Simulation summary

## Co (cobalt) in No. 194, freestanding 1.84-nm-thick (11$\bar{2}$0)-oriented thin film, 15-layer slab
RPBE on rescaled PBEsol geometries results
remark: this method missed its lab check on elements' work functions
workfunction ϕ: 4.20 eV

## initially clean Rh(111) after adsorption of 1.3 Br atoms per nm², periodic surface cell, 0.75 nm² in area
r2SCAN+rVV10 results
remark: its electronic state is in doubt; r2SCAN+rVV10's magnetism here may be an artefact; this method missed its lab check on level shifts
vacuum level relative to the Fermi level: 5.08 eV
work function change upon surface modification: -0.17 eV